First-principles data

Q: What does vdW-DF-cx give for a neutral vacancy on the Pt sublattice in Hf2PtS6 in #164 (36-atom cell, chemical potentials of the pure elements) (remark: doubtful: it includes the strain energy of another functional's geometry)?
A: The formation enthalpy is 3.79 eV.